orthorhombic Hf2VFeAl2 (#38) / r²SCAN+SOC / orbital magnetic moment of vanadium with spins along the b axis: -0.067 Bohr magnetons
P63/mmc Sc2O2S(0001) on Fm-3m PbS(100) / r²SCAN+rVV10 with HSE06 band edges (remark: this method missed its lab check) / conduction-band edge of Sc2O2S above that of PbS: 1.58 eV
cubic Fr2AlF6 (#225) / r2SCAN meta-GGA / formation energy: -3.0 eV atom⁻¹
tetragonal La2AuAl (#123) / r2SCAN meta-GGA / Au quadrupolar coupling constant CQ (absolute value): 9.34 MHz / frequency of the uppermost Au NQR line: 4.67 MHz
monoclinic NH4VO(PO4)·H2O (#4) / r²SCAN+U+rVV10 / S_vib at 50 K: 12 J/(mol K)
orthorhombic KBeCrS3 (#63) / r²SCAN+SOC / orbital moment μL of Cr for spins parallel to the a axis: -0.018 Bohr magnetons / orbital magnetic moment of chromium with spins along the b axis: -0.016 Bohr magnetons
orthorhombic GdScO3 (#74) / r²SCAN+SOC / Gd orbital moment for magnetization along the c axis: 0.015 Bohr magnetons / orbital moment μL of Gd for spins parallel to the a axis: 0.014 Bohr magnetons
monoclinic PdAu2Sn2Sb2 (#12), 197Au Mössbauer effect / r2SCAN meta-GGA / gold quadrupole splitting Δ: 0.83 mm/s / electric field gradient Vzz at Au: 7.78 ×10²¹ V/m² / EFG asymmetry (Au): 0.02
cubic RuTe2 / HSE06+SOC / 600 K thermoelectric power (TEP) without doping: -314 uV/K / 900 K thermoelectric power (TEP) without doping: -244 uV/K
monoclinic IrO2F (#9) / r2SCAN meta-GGA / RMS atomic displacement (F, a axis, 298 K): 0.080 angstrom / rms displacement of F along the b axis at 298 K: 0.082 angstrom / 298 K rms displacement ⟨u_c²⟩^(1/2) of fluorine atoms: 0.079 angstrom
BaCu2CrS4 (I222) / r²SCAN+SOC / orbital contribution to the Cr magnetic moment with spins oriented along [0.12 0 1]: -0.021 Bohr magnetons
VCo2Zn (P4/mmm) / r²SCAN+SOC / Co orbital moment for magnetization along the c axis: 0.049 Bohr magnetons
tetragonal ZrMnAs2 (#129) / r²SCAN+SOC / Mn orbital moment for magnetization along the c axis: 0.024 Bohr magnetons / orbital moment μL of Zr for spins parallel to the a axis: -0.007 Bohr magnetons / orbital moment μL of Mn for spins parallel to the a axis: 0.023 Bohr magnetons
α-Y2Si2O7, CB electrons / HSE06+SOC / S (600 K, doping 1e+21 cm⁻³): -26 uV/K
β-BaCu2S2 / GW (G0W0 from r²SCAN) / calculated bandgap energy: 1.6 eV; vs experiment: BaCu2S2 (phase not stated): band gap 2.3 eV
hexagonal Y10IrAl3 (#194) / r2SCAN meta-GGA / electric field gradient Vzz at Ir: 40.0 ×10²¹ V/m² / EFG asymmetry (Ir): 0.00 / Ir quadrupolar coupling constant CQ (absolute value): 789 MHz / frequency of the uppermost Ir NQR line: 394 MHz
tetragonal LaCu2PuO2Se2 (#99) / r2SCAN meta-GGA / magnetic moment per atom: 0.6 Bohr magnetons per atom
orthorhombic CrIr (#65) / r2SCAN meta-GGA / electric field gradient Vzz at Ir: 8.02 ×10²¹ V/m² / EFG asymmetry (Ir): 0.59
rhombohedral Ba2Pd6AuB (#166), 197Au Mössbauer effect / r2SCAN meta-GGA / gold quadrupole splitting Δ: -3.93 mm/s / electric field gradient Vzz at Au: -37.1 ×10²¹ V/m² / EFG asymmetry (Au): 0.00
Pt3Ga2Sn (P21/m) / r2SCAN meta-GGA / T_lum (film thickness 10 nm): 32 %
HgSb2I6 (P-31m) / r²SCAN+rVV10 / electric field gradient Vzz at Hg: -3.71 ×10²¹ V/m² / EFG asymmetry (Hg): 0.01 / Hg quadrupolar coupling constant CQ (absolute value): 34.7 MHz / frequency of the uppermost Hg NQR line: 17.3 MHz
Hg4ZnTe5 (R3m), electrons / r²SCAN+SOC (remark: The undoped crystal's own electrons and holes change the coefficient by 10 μV/K or more up to 10¹⁸ per cm³ at 300 K, up to 10¹⁹ at 600 K and up to 10¹⁹ at 900 K, and the second set's often at heavier doping and lower temperature too. Those values hang on the overlap, and on giving electrons and holes the same relaxation time. r2SCAN can close a real gap) / maximum PF/τ at 300 K: 0.86 ×10¹⁰ W/(m K² s) / maximum PF/τ at 600 K: 2.3 ×10¹⁰ W/(m K² s)
orthorhombic CuAuZn2 (#59), 197Au Mössbauer effect / r2SCAN meta-GGA / gold quadrupole splitting Δ: -0.27 mm/s / electric field gradient Vzz at Au: -2.53 ×10²¹ V/m² / EFG asymmetry (Au): 0.05
tetragonal Ba2Au4In2Al (#139), 197Au Mössbauer effect / r2SCAN meta-GGA / gold quadrupole splitting Δ: -2.93 mm/s / electric field gradient Vzz at Au: -27.4 ×10²¹ V/m² / EFG asymmetry (Au): 0.25